DFT results

Compound; Case; Method; Remark; Result
pristine (0001) facet of hexagonal-phase La₂O₃; "F atom (bonded to 3 La of the surface; F-surface La 2.36 to 2.98 Å) of reacted XeF2 (split into Xe (on La) and 2 × F (on La)), θ = 0.83 nm⁻²"; r2SCAN on r2SCAN+rVV10 geometries; other products may be lower; ground-state QTAIM charge of F -0.81 e
clean monoclinic HfO₂(001) slab; "F atom (in BF2; bonded to B) of reacted BF3 (split into BF2 (on Hf and O) and F (on Hf)), θ = 0.95 nm⁻²"; r2SCAN on r2SCAN+rVV10 geometries; "the surface is metastable, as it has a lower form; other products may be lower"; "ground-state QTAIM charge of F -0.83 e; net Bader charge of the core-ionized fluorine atom, core-hole charge included 0.00 e; core-hole-induced increase in the adsorbate's Bader electron count (overestimates CT) 0.19"
gallium mononitride (GaN); Cd substitutional on Ga adjacent to a F substitutional on N, charge +1, atom: F with 3 Ga at 2.12 to 2.18 Å and 1 Cd at 2.39 Å, part of the defect; r2SCAN; -; F Bader charge q (ground state) -0.82 e
surface-hydroxylated m-ZrO₂(-111) (4.5 OH_br/nm²); "F atom (bonded to C; one of 2 alike) of intact adsorbed CHF3, θ = 0.75 nm⁻²"; r2SCAN on r2SCAN+rVV10 geometries; -; "ground-state QTAIM charge of F -0.66 e; net Bader charge of the core-ionized fluorine atom, core-hole charge included 0.09 e; core-hole-induced increase in the adsorbate's Bader electron count (overestimates CT) 0.08; range of initial-state F 1s core-level shifts among like atoms (max − min) 0.05 eV"